Crystal; Symmetry; Theory; Result; experiment
Li4SrP2; R-3m; r²SCAN; bulk modulus K 44 GPa; -
filled skutterudite EuOs4Sb12; -; r²SCAN; mean atomic volume 24.2 Å³ per atom; -
ThRu2P2; P-3m1; GGA-PBEsol; "crystal density 9.34 g/cc; N(E_F) 0.66 per eV per atom"; -
rock-salt TiN; -; r²SCAN; heat of formation -1.94 eV per atom; formation enthalpy = -336 kJ/mol (NaCl type, 298 K)
Na2GeO3; No. 36; r2SCAN, of the electrons alone, at long wavelengths; "refractive index (RI) 1.604; Δn 0.022"; refractive index = 1.59 (orthorhombic, at 589 nm, single value)
TiMo; No. 74; GGA-PBE; heat of formation -0.12 eV per atom; -
MoFe2B4; No. 71; r²SCAN; magnetization M 0.00 μB/atom; -
AgRh(CO3)2; R-3c; HSE; theoretical min. direct gap 3.69 eV; -
PbMn2O6; No. 162; r2SCAN+rVV10; magnetization M 0.00 μB/atom; -
Mg2C2AsN3; No. 5; optB86b-vdW; magnetization M 0.00 μB/atom; -
RbAlSe2; C2/c; r2SCAN+rVV10; magnetization M 0.00 μB/atom; -
HgSbAsS4; P1; r2SCAN, of the electrons alone; "Δn 0.241; refractive index (RI) 2.810"; -
Cu3BeP2; No. 115; r2SCAN with the coupling to phonons; linear specific heat coefficient at the r2SCAN level 6.71 mJ/(mol K²); -
Hg2SCN; No. 12; HSE; theoretical E_gap 1.17 eV; -
ordered Cs0.25Rb0.25Na0.5O; No. 164; HSE; theoretical E_gap 3.23 eV; -
GdCo2B2; No. 139; r²SCAN; mean atomic volume 12.0 Å³ per atom; -
Bi2TeO4Br2; No. 44; r2SCAN+rVV10; "crystal density 7.73 g/cc; atomisation energy per atom 3.56 eV per atom"; -
ScTiCo6; Fm-3m; r²SCAN; "crystal density 7.61 g/cc; energy relative to the most stable decomposition products 124 meV atom⁻¹; atomisation energy per atom 4.72 eV per atom; N(E_F) 0.49 per eV per atom"; -
PrNdSb2; R-3m; PBEsol, Reuss's bound at 300 K; PBEsol-calculated K_Reuss at room temperature 58.9 GPa; -
Li2Sn2Te3; No. 166; r2SCAN+rVV10; magnetization M 0.00 μB/atom; -
monoclinic AlNbO4; C2/m; PBEsol, at 300 K with vibrations; PBEsol volume at room temperature including vibrational effects 11.85 Å³ per atom; -
Zr5Sn3S; No. 193; r²SCAN; r2SCAN resistivity of a square wire of width 8 nm at room temperature 40.8 micro-ohm cm; -
RbSbSeS; No. 9; r2SCAN+rVV10; energy relative to the most stable decomposition products 21 meV atom⁻¹; -
Lu(H2PO2)3; No. 148; GGA-PBEsol; magnetization M 0.00 μB/atom; -